Calculated properties

Sr3Ca3Pt3Ag2Au (C2, No. 5), ε_biax = -1.2% in the (100) plane by r2SCAN -> lowest optical-branch frequency at the BZ center (negative for an imaginary mode) 49.03 1/cm
ordered K0.75Na0.25Cl (Cmmm, No. 65) by r2SCAN -> lowest optical-branch frequency at the BZ center (negative for an imaginary mode) 62.76 1/cm, average electronic part of the relative permittivity 2.290, n_avg (long-wavelength limit, mean over directions) 1.513
Hf6CNO (P312), -4.5% uniaxial strain along [1-100], other dimensions held by r2SCAN -> lowest optical-branch frequency at the BZ center (negative for an imaginary mode) 93.45 1/cm
ordered Sn0.4Ge0.2Si0.4 (R-3m, No. 166), ε_biax = +1.6% in the (0001) plane by r2SCAN -> lowest optical-branch frequency at the BZ center (negative for an imaginary mode) 33.27 1/cm
MnAu5 (Cmmm, No. 65) by PBEsol -> lowest optical-branch frequency at the BZ center (negative for an imaginary mode) 64.18 1/cm
Rb3LuCl6 (R-3, No. 148) by r2SCAN -> lowest optical-branch frequency at the BZ center (negative for an imaginary mode) 47.63 1/cm
Cs2GeCl2Br2 (I4/mmm, No. 139) by r2SCAN -> lowest optical-branch frequency at the BZ center (negative for an imaginary mode) -163.2 1/cm
Li5HF4 (R-3m, No. 166), ε_biax = +1% in the (0001) plane by PBEsol -> lowest optical-branch frequency at the BZ center (negative for an imaginary mode) 108.0 1/cm, average electronic part of the relative permittivity 2.374, n_avg (long-wavelength limit, mean over directions) 1.541, n_e − n_o -0.051
CuNiSi4 (R-3m) by HSE06 -> lowest optical-branch frequency at the BZ center (negative for an imaginary mode) 82.26 1/cm
ordered GaP0.25Sb0.75 (P-4m2, No. 115) by PBEsol -> lowest optical-branch frequency at the BZ center (negative for an imaginary mode) 46.46 1/cm, mean κ_lat (T = 300 K) 15.46 W m-1 K-1, lattice thermal conductivity perpendicular to the c axis at 300 K 16.84 W m-1 K-1, c-axis lattice thermal conductivity at 300 K 12.70 W m-1 K-1, mean κ_lat of the monoisotopic crystal at T = 300 K 15.73 W m-1 K-1
Mg3BeS2Se2 (R3m, No. 160) by r2SCAN -> lowest optical-branch frequency at the BZ center (negative for an imaginary mode) 40.58 1/cm, average electronic part of the relative permittivity 4.306, n_avg (long-wavelength limit, mean over directions) 2.075, n_e − n_o -0.020
GaAlBP3 (Imm2) by HSE06 -> lowest optical-branch frequency at the BZ center (negative for an imaginary mode) 116.6 1/cm
NaGaSe2 (P-3m1, No. 164) by BEEF-vdW -> lowest optical-branch frequency at the BZ center (negative for an imaginary mode) 81.19 1/cm
In4AlGaP4Sb2 (P1) by PBEsol -> lowest optical-branch frequency at the BZ center (negative for an imaginary mode) 44.20 1/cm
Al3PAsSb (C2221, No. 20) by PBEsol -> lowest optical-branch frequency at the BZ center (negative for an imaginary mode) 71.50 1/cm
RbOsF6 (R-3, No. 148) by SevenNet-0 (machine-learned potential) -> lowest optical-branch frequency at the BZ center (negative for an imaginary mode) 58.29 1/cm
YSBr (Pmmn, No. 59) by rVV10 -> lowest optical-branch frequency at the BZ center (negative for an imaginary mode) 47.30 1/cm
TiTa2Mo5 (I4/mmm, No. 139) by EAM (force field) -> lowest optical-branch frequency at the BZ center (negative for an imaginary mode) 93.83 1/cm
Ca4PCl5 (C2/m, No. 12) by r2SCAN -> lowest optical-branch frequency at the BZ center (negative for an imaginary mode) 59.73 1/cm, average electronic part of the relative permittivity 3.309, n_avg (long-wavelength limit, mean over directions) 1.819
NbRu2Cu (P4/mmm, No. 123) by HISS -> lowest optical-branch frequency at the BZ center (negative for an imaginary mode) 155.2 1/cm
Sb4S5 (P21, No. 4), pressurized to 3 GPa by rVV10 -> lowest optical-branch frequency at the BZ center (negative for an imaginary mode) 31.09 1/cm
Cs2BiOF5 (I4mm, No. 107), keeping the Cs2VOF5 lattice by PBEsol -> lowest optical-branch frequency at the BZ center (negative for an imaginary mode) 65.10 1/cm, average electronic part of the relative permittivity 2.542, n_avg (long-wavelength limit, mean over directions) 1.595, n_e − n_o 0.029
hydrogen (P63/mmc, No. 194), pressurized to 2 GPa by HSE06+D3 (remark: doubtful: two programs disagree under rVV10) -> lowest optical-branch frequency at the BZ center (negative for an imaginary mode) -206.2 1/cm
Sc2As (P4/nmm, No. 129) by HSE06 -> lowest optical-branch frequency at the BZ center (negative for an imaginary mode) 124.7 1/cm